Relaxed structures from a DFT study of C on Si's site near the interface of nitrided SiO2 on 4H-SiC(11-20)

They can include metastable forms and reference structures, such as a clean host or a free molecule. Learned potentials proposed many of the starting structures, and made any amorphous part.

A periodic cell (C137H8N24O120Si213, charge -2), relaxed in HSE06:
502
Lattice="10.6618 10.0772 0 -10.6618 10.0772 0 0.2082 1.0451 27.3764" pbc="T T T"
Si -8.032 10.245 0.623
Si 2.629 10.245 0.615
C -7.943 12.207 0.585
C 2.718 12.208 0.579
Si 0.945 2.882 0.662
Si -0.713 5.387 0.697
Si -4.467 7.818 0.734
Si 6.197 7.815 0.733
C -4.366 9.692 0.721
C 6.299 9.69 0.716
Si -2.655 10.484 0.746
Si 8.01 10.483 0.745
Si 0.944 12.962 0.659
Si -0.716 15.466 0.704
Si 4.587 5.285 0.804
Si 0.935 7.842 0.787
Si -4.404 12.931 0.811
Si 6.258 12.931 0.805
Si 4.585 15.362 0.803
Si 0.935 17.919 0.795
N -4.456 4.605 0.916
N 0.871 4.643 0.869
N -6.037 7.036 0.926
N 4.626 7.036 0.921
N -0.651 7.136 0.913
N -9.659 9.604 0.871
N 1.001 9.605 0.865
N -2.82 12.23 0.932
N 7.843 12.229 0.929
N -4.455 14.682 0.922
N 0.869 14.722 0.871
N -0.651 17.213 0.921
C 0.034 2.128 2.147
C -1.733 4.669 2.132
C -7.047 9.658 2.143
C 3.615 9.659 2.135
C 0.033 12.206 2.145
C -1.733 14.746 2.14
Si 0.072 0.238 2.191
Si -1.757 2.777 2.194
C 3.576 4.641 2.236
Si -3.503 5.285 2.215
Si 1.813 5.273 2.22
C -3.459 7.172 2.166
C 1.874 7.153 2.228
C 7.205 7.171 2.167
Si -7.018 7.752 2.228
Si -1.684 7.799 2.195
Si 3.646 7.752 2.221
C -1.704 9.702 2.166
C 8.959 9.701 2.167
Si -5.292 10.342 2.221
Si 0.071 10.316 2.185
Si 5.372 10.34 2.214
Si -7.086 12.822 2.224
Si 3.575 12.822 2.218
Si -1.758 12.856 2.197
C 3.575 14.719 2.235
Si -3.503 15.362 2.222
Si 1.811 15.35 2.224
C 1.874 17.231 2.237
Si -1.683 17.875 2.202
C -5.323 12.223 2.266
C 5.338 12.223 2.258
Si 0.911 2.752 3.738
Si -0.845 5.284 3.737
Si -4.368 7.8 3.747
Si 6.296 7.799 3.749
C -4.381 9.693 3.74
C 0.932 9.688 3.745
C 6.282 9.692 3.732
Si -7.949 10.296 3.727
Si -2.599 10.328 3.747
Si 2.713 10.297 3.719
Si 8.064 10.325 3.748
C -7.976 12.195 3.739
C 2.684 12.196 3.732
Si 0.91 12.831 3.736
Si -0.847 15.362 3.745
C 0.928 4.645 3.756
C -4.383 4.662 3.767
Si 4.49 5.276 3.778
C -6.148 7.176 3.779
C -0.835 7.185 3.756
C 4.515 7.176 3.77
Si 0.953 7.795 3.762
C -9.728 9.687 3.753
C -2.606 12.23 3.763
C 8.057 12.229 3.76
Si -4.397 12.847 3.783
Si 6.265 12.845 3.775
C -4.382 14.74 3.775
C 0.928 14.723 3.76
Si 4.489 15.353 3.776
C -0.835 17.263 3.765
Si 0.952 17.872 3.772
Si 0.053 0.24 5.298
C 0.043 2.133 5.282
Si -1.73 2.762 5.301
C 3.598 4.641 5.296
C -1.729 4.652 5.276
Si -3.502 5.286 5.299
Si 1.823 5.275 5.294
C -3.492 7.18 5.281
C 1.838 7.172 5.284
C 7.171 7.18 5.285
Si -7.049 7.798 5.304
Si -1.718 7.802 5.293
Si 3.617 7.798 5.295
C -7.053 9.687 5.272
C -1.724 9.691 5.281
C 3.608 9.688 5.261
C 8.94 9.69 5.284
Si -5.275 10.32 5.286
Si 0.052 10.32 5.29
Si 5.389 10.316 5.277
C -5.287 12.214 5.3
C 0.04 12.213 5.279
C 5.373 12.213 5.288
Si -7.068 12.829 5.29
Si -1.731 12.843 5.304
Si 3.592 12.83 5.282
C -1.73 14.731 5.285
C 3.597 14.72 5.295
Si -3.504 15.365 5.312
Si 1.819 15.353 5.3
C 1.836 17.25 5.299
Si -1.719 17.878 5.306
Si 0.936 2.757 6.827
C 0.937 4.645 6.822
C -4.393 4.654 6.824
Si -0.834 5.281 6.821
Si 4.492 5.28 6.835
C -6.166 7.176 6.834
C -0.831 7.175 6.816
C 4.499 7.175 6.816
Si -4.389 7.802 6.821
Si 0.944 7.799 6.819
Si 6.276 7.8 6.837
C -9.719 9.687 6.832
C -4.392 9.691 6.817
C 0.939 9.689 6.82
C 6.271 9.69 6.802
Si -7.946 10.317 6.825
Si -2.615 10.324 6.826
Si 2.714 10.32 6.813
Si 8.047 10.319 6.83
C -7.951 12.208 6.825
C -2.622 12.217 6.834
C 2.705 12.214 6.814
C 8.041 12.216 6.829
Si -4.397 12.846 6.84
Si 0.931 12.838 6.823
Si 6.263 12.841 6.825
C -4.393 14.732 6.84
C 0.932 14.726 6.828
Si -0.842 15.363 6.836
Si 4.49 15.357 6.832
C -0.835 17.255 6.837
Si 0.938 17.875 6.838
C -3.493 7.176 8.34
C 1.833 7.173 8.332
C 3.601 9.694 8.341
Si 5.382 10.327 8.338
C 5.369 12.222 8.338
C 0.05 2.132 8.358
Si -1.728 2.755 8.373
C -1.724 4.646 8.352
C 3.602 4.641 8.356
Si -3.498 5.282 8.359
Si 1.831 5.279 8.358
C 7.151 7.189 8.367
Si -7.059 7.8 8.376
Si -1.718 7.798 8.355
Si 3.608 7.799 8.351
C -7.056 9.691 8.362
C -1.725 9.688 8.354
C 8.943 9.688 8.359
Si -5.278 10.326 8.36
Si 0.05 10.32 8.368
C -5.283 12.22 8.365
C 0.041 12.214 8.352
Si -7.061 12.837 8.372
Si -1.733 12.844 8.377
Si 3.596 12.841 8.36
C -1.733 14.729 8.366
C 3.598 14.731 8.356
Si -3.507 15.383 8.387
Si 1.819 15.359 8.368
C 1.822 17.253 8.366
Si -1.744 17.875 8.382
Si 0.052 20.391 8.381
C 4.49 7.167 9.85
C 6.281 9.714 9.833
Si 0.933 2.752 9.906
C -4.388 4.65 9.883
C 0.945 4.64 9.888
Si -0.832 5.268 9.895
Si 4.5 5.292 9.89
C -6.15 7.178 9.898
C -0.821 7.166 9.872
Si -4.374 7.8 9.881
Si 0.962 7.794 9.877
C -9.719 9.682 9.925
C -4.382 9.689 9.878
C 0.937 9.687 9.902
Si -7.944 10.316 9.915
Si -2.607 10.324 9.9
Si 2.711 10.325 9.891
Si 8.047 10.313 9.901
C -7.948 12.213 9.915
C -2.622 12.217 9.911
C 2.699 12.221 9.891
C 8.041 12.21 9.9
Si 0.924 12.838 9.898
Si 6.259 12.831 9.882
Si -4.393 12.864 9.905
C 0.926 14.726 9.893
C -4.384 14.751 9.922
Si -0.858 15.361 9.918
Si 4.5 15.357 9.891
C -0.871 17.251 9.922
Si 0.923 17.869 9.911
Si 6.233 7.842 9.963
C 0.041 2.118 11.433
C -1.733 4.623 11.433
C 3.64 4.672 11.433
Si -3.502 5.274 11.422
Si 1.858 5.285 11.411
C -3.472 7.174 11.398
C 1.873 7.183 11.365
Si -7.033 7.795 11.444
Si -1.683 7.794 11.411
Si 3.712 7.84 11.411
C -7.044 9.694 11.449
C -1.717 9.687 11.43
C 3.585 9.724 11.414
C 8.939 9.682 11.439
Si -5.259 10.33 11.412
Si 5.392 10.261 11.378
C -5.272 12.23 11.425
C 0.036 12.208 11.427
C 5.373 12.214 11.385
Si 3.599 12.832 11.434
C 3.619 14.731 11.415
Si 1.833 15.343 11.423
C 1.85 17.249 11.409
Si -1.749 2.716 11.46
C 7.063 7.267 11.526
Si 0.059 10.308 11.464
Si -1.749 12.841 11.467
Si -7.058 12.86 11.458
C -1.754 14.738 11.454
Si -3.537 15.43 11.505
Si -1.765 17.872 11.494
Si 0.047 20.372 11.484
C 5.916 8.074 12.294
C 0.949 4.619 12.949
Si -0.797 5.272 12.932
C -0.742 7.159 12.931
C 4.695 7.265 12.906
Si 1.044 7.779 12.919
C 6.265 9.543 12.856
C -4.358 9.686 12.943
Si 6.247 12.812 12.935
Si 0.894 2.715 12.996
Si 4.558 5.354 12.979
C -6.092 7.16 12.998
Si -4.33 7.789 12.953
Si 8.039 10.195 13.016
Si -7.954 10.336 12.995
Si -2.581 10.299 13
Si 2.714 10.33 12.969
C 7.998 12.144 13.022
C -7.989 12.223 13.028
C -2.631 12.199 13.04
C 2.669 12.212 13.01
Si 0.898 12.791 12.992
Si -4.395 12.87 12.985
C 0.941 14.693 12.958
C 6.278 14.717 12.99
Si 4.496 15.349 12.97
Si -0.818 15.362 12.972
C -0.771 17.241 12.968
Si 0.986 17.849 12.974
C 0.961 9.664 13.054
C -4.364 14.745 13.051
C 0.961 19.745 13.073
N 2.115 7.089 14.139
N -3.316 7.123 14.238
N -5.436 12.209 14.237
N 5.233 12.159 14.196
N 2.04 17.153 14.213
N -0.09 1.992 14.299
N 3.53 4.645 14.276
N -1.638 9.562 14.325
Si 5.37 10.372 14.285
N -0.065 12.051 14.297
N 3.525 14.672 14.28
Si -3.401 5.365 14.426
Si 1.927 5.379 14.359
Si -1.704 7.802 14.396
Si 3.7 7.818 14.383
N 9.029 9.547 14.354
C 3.663 9.672 14.434
Si -5.312 10.456 14.352
Si 3.67 12.913 14.425
Si -6.998 12.973 14.438
Si 1.915 15.416 14.383
Si -1.678 2.733 14.499
C -1.649 4.648 14.513
Si -7.065 7.808 14.456
C -7.004 9.676 14.463
Si -0.047 10.311 14.535
Si -1.634 12.835 14.533
Si -3.368 15.494 14.539
Si -1.726 17.825 14.513
Si -0.075 20.388 14.547
C -1.603 14.706 14.561
N -3.218 17.133 14.59
H -7.515 10.03 15.367
H 3.174 10.006 15.356
O 6.355 10.119 15.535
O -4.325 10.118 15.58
O 0.947 5.188 15.677
O -1.01 7.096 15.713
O 1.003 15.151 15.72
O -0.748 17.193 15.731
O -4.179 4.937 15.78
H -2.201 12.302 15.792
H 8.417 12.347 15.783
O -4.181 14.82 15.808
Si -0.656 5.491 15.867
O -6.475 7.322 15.895
O 4.189 7.329 15.861
Si -0.591 15.571 15.892
O -7.511 12.621 15.967
O 3.178 12.582 15.966
O 0.442 9.89 16.07
O 0.465 20.005 16.078
O 4.163 4.677 17.133
Si 6.419 9.998 17.105
O 4.175 14.744 17.1
Si -4.274 10.015 17.156
Si -4.901 15.085 17.197
Si 5.754 15.117 17.192
O -1.078 5.056 17.374
Si -6.018 7.583 17.413
Si 4.679 7.574 17.366
Si -7.323 13.399 17.387
Si 3.361 13.38 17.373
O -1.05 15.136 17.395
O -5.519 9.104 17.624
O 5.178 9.095 17.595
O -2.897 9.338 17.594
O 7.799 9.34 17.569
O -4.82 6.549 17.75
O 5.87 6.534 17.702
Si 0.545 9.959 17.695
O 6.438 11.467 17.741
Si 0.547 20.04 17.701
O -4.254 11.479 17.789
O 1.907 3.567 18.071
O 0.436 11.503 18.131
O 1.941 13.63 18.074
O 0.419 1.424 18.155
O 6.428 14.062 18.207
O -8.7 9.413 18.269
O 1.953 9.39 18.254
O -4.28 14.075 18.298
O 3.48 7.325 18.432
O -6.455 12.558 18.482
O 4.249 12.565 18.468
O 3.442 17.399 18.463
O -0.585 9.163 18.561
O -0.569 19.223 18.564
Si -4.854 12.634 18.713
Si 5.855 12.625 18.663
Si 0.957 2.661 19.01
Si -0.768 5.018 18.951
Si -2.134 9.293 19.004
Si 8.539 9.278 18.987
Si 0.976 12.731 19.003
Si -0.748 15.094 18.966
O 0.46 6.02 19.307
Si -7.906 8.491 19.335
Si 2.777 8.476 19.306
O 0.474 16.101 19.334
O -0.338 3.533 19.42
O -0.309 13.608 19.429
O -2.752 8.032 19.802
O -2.748 18.094 19.781
O -2.023 5.501 19.869
O 8.275 10.573 19.94
O -2.006 15.564 19.889
O 3.948 9.305 20.049
O -2.405 10.59 19.95
O -6.71 9.293 20.069
O -4.396 12.382 20.229
O 6.324 12.403 20.18
O 1.823 12.244 20.29
O -8.854 12.272 20.301
O 1.829 7.864 20.478
O 1.807 17.972 20.509
Si 0.687 6.765 20.725
Si -2.203 6.86 20.748
Si -2.207 16.932 20.745
Si 0.678 16.855 20.748
Si 7.212 11.284 20.934
Si -3.469 11.282 20.96
O -0.733 7.385 21.214
O -0.746 17.467 21.23
O 6.143 10.164 21.441
Si -6.1 9.774 21.475
Si 4.565 9.777 21.455
O -4.518 10.145 21.474
O -6.925 11.106 21.833
O 3.74 11.102 21.838
Si -8.306 11.918 21.759
Si 2.357 11.91 21.755
O 1.044 5.7 21.9
O 1.046 15.792 21.922
O -3.168 6.615 22.016
O -3.18 16.695 22.009
O -2.617 12.056 22.108
O 8.051 12.053 22.096
O -6.353 8.592 22.549
O 4.323 8.59 22.526
O -9.48 11.062 22.49
O 1.179 11.059 22.486
O -7.981 13.234 22.649
O 2.674 13.232 22.643
O -0.98 4.121 22.655
O -0.98 14.2 22.666
O -3.657 14.307 22.94
O 7.007 14.303 22.938
Si -2.338 3.277 23.026
Si -2.341 13.359 23.034
Si 0.187 5.156 23.163
Si 0.186 15.234 23.177
Si -3.804 5.806 23.279
Si -3.808 15.888 23.276
O -5.339 6.319 23.544
O 5.319 6.323 23.543
Si -5.72 7.889 23.849
Si 4.943 7.894 23.837
O -0.464 6.366 23.985
O -0.464 16.441 24.003
O -4.269 8.533 24.081
O 6.393 8.539 24.075
Si -9.635 10.852 24.084
Si 1.023 10.852 24.079
Si 2.328 3.392 24.208
O 1.21 4.537 24.239
Si 2.329 13.466 24.204
O 1.212 14.611 24.247
O -8.755 9.595 24.543
O 1.897 9.591 24.537
O -0.525 10.739 24.453
O 10.141 10.732 24.456
O -2.096 12.859 24.561
O 8.574 12.854 24.552
O -2.954 5.99 24.655
O -2.959 16.073 24.653
O -9.007 12.142 24.832
O 1.659 12.137 24.828
O -3.097 10.518 25.024
O 7.565 10.52 25.025
Si -1.552 6.661 25.121
O -6.662 8.227 25.137
O 3.997 8.234 25.12
O -1.774 8.258 25.06
O -7.062 13.831 25.116
O 3.603 13.828 25.11
Si -1.559 16.74 25.13
O -1.776 18.338 25.063
Si -3.228 8.933 25.218
Si 7.432 8.934 25.216
Si -1.775 11.418 25.203
Si 8.891 11.415 25.201
Si -7.815 9.176 25.787
Si 2.844 9.177 25.778
O -1.119 6.131 26.587
O -3.75 8.409 26.644
O 6.908 8.408 26.64
O -7.275 10.491 26.633
O 3.383 10.492 26.624
Si -6.621 14.073 26.649
Si 4.041 14.073 26.643
O -1.131 16.211 26.597
H 0.419 3.62 26.798
O 1.885 8.374 26.804
O -1.511 11.415 26.788
O 9.154 11.416 26.787
O 5.591 13.555 26.85
H 0.417 13.701 26.796
O 1.884 18.453 26.811
O 4.114 5.621 26.87
O -5.072 13.554 26.856
O 4.112 15.698 26.867
H -4.698 11.082 27.208
H 5.97 11.079 27.201
